Simulation summary

r2SCAN+rVV10 gives a surface F atom (bonded to Hf; 0.5 Å below the adsorbate-free surface's top heavy atom) beside intact adsorbed H2O on fluorinated (-111) face of monoclinic-phase HfO2 carrying 18.3 fluorine atoms per square nanometer (coverage 0.76 per nm²) (remark: the surface is metastable, as it has a lower form; a bond of the surface opens) a F-Hf bond distance of 1.92 Å.